Simulation summary

WC predicts that tetragonal RhSi$_2$ (rhodium silicide) in I4/mcm, No. 140 has a density of states within about 0.4 eV of the Fermi energy of 0.320 states/eV per atom.
HISS+SOC gives orthorhombic Ta$_3$P$_5$ (tantalum phosphide) in Cmcm, No. 63 a density of states within about 0.4 eV of the Fermi energy of 0.410 states/eV per atom.